compound & space group & case & theory & CBM effective mass [m₀] \\
\hline
SrYAgSTe2 & Cmcm & - & r2SCAN & 0.51 \\
BaGa2O4 & Fd-3m & - & MS-B86bl & 0.30 \\
As3Se2SCl3 & R3 & - & r²SCAN+D3(BJ) & 0.35 \\
TiSnPtS6 & R3 & two-dimensional crystal, layer count 4 & LDA & 0.91 \\